We ran harmonic transition-state theory on RPBE//rev-vdW-DF2 on dissociation of adsorbed O$_2$ into 2 adsorbed O atoms on Ru(10-15) at an O precoverage of 8.9 nm⁻² (1.35 nm² cell) (remark: the layer rearranges into a higher form than its reference, and a lower one may exist; the search may have missed a lower arrangement of the layer) and found that its log10 of the forward rate constant in s⁻¹ (200 °C) is 8.8, its log10 of the forward rate constant in s⁻¹ (300 °C) is 9.5, its log10 of the forward rate constant in s⁻¹ (400 °C) is 10.0 and its log10 of the backward rate constant in s⁻¹ (300 °C, per site at unit coverages) is -5.7. When the elementary step CH$_3$CH$_2$CH$_2$CH$_3$* + * → CH$_3$CH$_2$CH$_2$CH$_2$* + H* on Mo(110) is calculated with harmonic transition-state theory on optB88-vdW//rev-vdW-DF2 (remark: the same calculation in rev-vdW-DF2 missed its lab check on barriers), the log10 of the forward rate constant in s⁻¹ (200 °C) is 4.8, the log10 of the forward rate constant in s⁻¹ (300 °C) is 6.1, the log10 of the forward rate constant in s⁻¹ (400 °C) is 7.0, the log10 of the backward rate constant in s⁻¹ (300 °C, per site at unit coverages) is 1.2 and the log10 of the reaction probability per collision from the gas (300 °C) is -4.7. We ran harmonic transition-state theory on r2SCAN+rVV10//rev-vdW-DF2 on cyclo[CCH$_2$CH$_2$CHCHCH$_2$CH$_2$CH]* + O* → cyclo[CCH$_2$CH$_2$CHCHCHCH$_2$CH]* + OH* on Rh(211) (remark: the same calculation in rev-vdW-DF2 missed its lab check on barriers; a lower path, on which other bonds change too, may exist; the slab's lower magnetic state isn't used) and found that its log10 of the forward rate constant in s⁻¹ (200 °C, per site at unit coverages) is -3.1, its log10 of the forward rate constant in s⁻¹ (300 °C, per site at unit coverages) is -0.4, its log10 of the forward rate constant in s⁻¹ (400 °C, per site at unit coverages) is 1.5 and its log10 of the backward rate constant in s⁻¹ (300 °C, per site at unit coverages) is -4.4.